Simulation summary

Within PBE, a copper chromium disulfide(11-20) slab (R3m, #160) (6.9 Å thick) (remark: doubtful: it includes the strain energy of another functional's geometry) is found to have a specific surface energy of 0.60 J m-2.